When tetragonal Y2Ni4AlSi3 [P-4m2, tetragonal] ((001) plane strained biaxially by -1.6%) is calculated with PBEsol+DMFT, the largest lasting moment of a d shell in the paramagnet is 0.089 μB, the largest instantaneous moment of a d shell is 1.001 μB and the mass enhancement of the quasiparticles is 1.147. When monoclinic NbCuTe2 [P21/m, monoclinic] is calculated with PBEsol+DMFT, the largest lasting moment of a d shell in the paramagnet is 0.124 μB, the largest instantaneous moment of a d shell is 1.733 μB and the mass enhancement of the quasiparticles is 1.091. When CrN [I4/mmm] (-1% uniaxial strain along [100]) is calculated with PBEsol+DMFT, the largest lasting moment of a d shell in the paramagnet is 2.664 μB and the largest instantaneous moment of a d shell is 2.915 μB. We ran PBEsol+DMFT on trigonal MoNi3Si5 [P3m1, trigonal] and found that its largest lasting moment of a d shell in the paramagnet is 0.192 μB, its largest instantaneous moment of a d shell is 1.777 μB and its mass enhancement of the quasiparticles is 1.137. We ran PBEsol+DMFT on Ti2Mn2Pt2AlGe [P-4m2] and found that its largest lasting moment of a d shell in the paramagnet is 0.640 μB, its largest instantaneous moment of a d shell is 1.950 μB and its mass enhancement of the quasiparticles is 1.734. We ran PBEsol+DMFT on cubic MgCo2Si [Fm-3m, cubic] and found that its largest lasting moment of a d shell in the paramagnet is 0.159 μB, its largest instantaneous moment of a d shell is 1.307 μB and its mass enhancement of the quasiparticles is 1.406. When trigonal PbMn2F6 [P-31m, trigonal] (constrained to the PbCo2F6 lattice) is calculated with PBEsol+DMFT, the largest lasting moment of a d shell in the paramagnet is 4.904 μB and the largest instantaneous moment of a d shell is 4.914 μB. When RuCo2NiAl2 [P3m1] is calculated with PBEsol+DMFT, the largest lasting moment of a d shell in the paramagnet is 0.372 μB, the largest instantaneous moment of a d shell is 1.444 μB and the mass enhancement of the quasiparticles is 1.638. When Fe7Cr6 [R-3m] (+2% biaxial strain in the (0001) plane) is calculated with PBEsol+DMFT, the largest lasting moment of a d shell in the paramagnet is 0.825 μB, the largest instantaneous moment of a d shell is 2.326 μB and the mass enhancement of the quasiparticles is 1.682. We ran PBEsol+DMFT on RuPt [P4/mmm] and found that its largest lasting moment of a d shell in the paramagnet is 0.261 μB, its largest instantaneous moment of a d shell is 1.618 μB and its mass enhancement of the quasiparticles is 1.201. We ran PBEsol+DMFT on trigonal Co2Ga2Ge [P-3m1, trigonal] ((0001) plane strained biaxially by +2%) and found that its largest lasting moment of a d shell in the paramagnet is 0.165 μB, its largest instantaneous moment of a d shell is 1.376 μB and its mass enhancement of the quasiparticles is 1.361. When tetragonal RuCo4 [I4/m, tetragonal] is calculated with PBEsol+DMFT, the largest lasting moment of a d shell in the paramagnet is 0.462 μB, the largest instantaneous moment of a d shell is 1.552 μB and the mass enhancement of the quasiparticles is 1.743.